Calculated properties

1. HfSnSe4, ultrathin sheet, -1% biaxial strain in its plane: PBEsol theoretical band gap 0.00 eV